DFT results

Calculations on YNbN₂ [P3m1, trigonal] (ordering with P3m1 symmetry, 12% of pairs unlike) with MACE-MPA-0 (machine-learned potential) yield a bulk modulus B of 230 GPa. Calculations on NpGa2 [Fd-3m] with r2SCAN meta-GGA (remark: doubtful) yield a bulk modulus B of 81 GPa. With r2SCAN meta-GGA, we obtain for ScHOSe [P2₁/m, monoclinic] (with the lattice vectors of LuHOSe) a bulk modulus B of 48 GPa. With GGA-PBEsol, we obtain for Mg2Fe3Al [R-3m] a bulk modulus B of 103 GPa. With r2SCAN+D3(BJ), we obtain for IrSeF [P3m1, trigonal] (with the lattice vectors of IrSF) a bulk modulus B of 101 GPa. With GGA-PBEsol, we obtain for InLaAu2Zn2 [C2/m] (remark: doubtful: it relaxed to a cell whose proportions differ from the given one's by over 8%) a bulk modulus B of 89 GPa. Calculations on SrGdF₅ [P4/mmm, tetragonal] with SevenNet-0+D3(BJ) (machine-learned potential) yield a bulk modulus B of 86 GPa. Calculations on SrTiV2O8 [C2/m] with PET-MAD-S 1.6+D3(BJ) (machine-learned potential) yield a bulk modulus B of 63 GPa. Calculations on Pt₂Ag₃ [I4/mmm, tetragonal] with EAM (force field) yield a bulk modulus B of 150 GPa. With MACE-MPA-0 (machine-learned potential), we obtain for KMg₄Sb₃ [R3̄m, rhombohedral] a bulk modulus B of 24 GPa. With GGA-PBEsol, we obtain for La3Pt2CuIn3 [P-62m] a bulk modulus B of 89 GPa. Calculations on MgZnLa₂Ge₂ [Immm, orthorhombic] (with the lattice vectors of MgZnLa₂Sn₂) with PET-MAD-S 1.6 (machine-learned potential) yield a bulk modulus B of 33 GPa. With PET-OMat-S (machine-learned potential), we obtain for Ti₂HfVN₄ [R3m, rhombohedral] a bulk modulus B of 250 GPa. Calculations on BaCuAs [I4₁md, tetragonal] with MACE-MPA-0 (machine-learned potential) yield a bulk modulus B of 45 GPa. With r2SCAN meta-GGA, we obtain for ordered AlP₀.₆As₀.₄ [C2, monoclinic] a bulk modulus B of 85 GPa. With MACE-MPA-0 (machine-learned potential), we obtain for Ca₅In₄Sn [P4/mmm, tetragonal] a bulk modulus B of 32 GPa.